Calculated properties

Calculations on GdO(NO2) in Aem2 with r2SCAN+rVV10 yield a theoretical density of 5.62 g/cm³, an energy relative to competing phases of 88 meV/atom and an atomisation energy per atom of 5.51 eV/atom.
Calculations on a silicon interstitial in ordered Mg0.8Cd0.2Te in P3m1 with r2SCAN+rVV10 (remark: with the framework broken) yield a binding energy of a single interstitial Si atom of -3.00 eV.
With r2SCAN, we obtain for Ga8Cu3Lu3 in Immm a modulus of elasticity in shear of 53 GPa and an E of 135 GPa.
With r2SCAN+rVV10, we obtain for CaCs2Br4 in I4/mmm a theoretical density of 3.68 g/cm³, an energy relative to competing phases of 8 meV/atom and an atomisation energy per atom of 3.58 eV/atom.